According to rev-vdW-DF2, Se (selenium) in No. 152 (+2.25% [11-20]/[0001] shear strain) (remark: doubtful) has a calculated bandgap energy of 0.4 eV. In experiments on unstrained Se (hexagonal (grey, metallic), P3121), the band gap is 1.79 eV (300 K).